Calculated properties

Calculations on a tungsten atom occupying a selenium lattice site (WSe) (site 1 of 3) in monoclinic HfSe$_3$ (P2$_1$/m, no. 11) (1 of 24 replaced) with rVV10 (remark: doubtful) yield a ΔE$_{sub}$ of 1.70 eV.
Calculations on Ag substituting for Cd (site 1 of 2) in MgCdTe2 (P1) (1 in 8) with PBEsol yield a ΔE$_{sub}$ of 1.48 eV.
Calculations on a germanium atom occupying an arsenic lattice site (GeAs) (site 2 of 3) in rhombohedral In$_6$PAs$_5$ (R3, no. 146) (1 of 20 replaced) with PBEsol (remark: doubtful) yield a ΔE$_{sub}$ of 1.19 eV.
Calculations on a sulfur atom occupying an oxygen lattice site (S$_\text{O}$) (site 1 of 3) in monoclinic V$_2$CaO$_6$ (C2/m, no. 12) (1 of 36 replaced) with PBEsol yield a ΔE$_{sub}$ of 2.83 eV.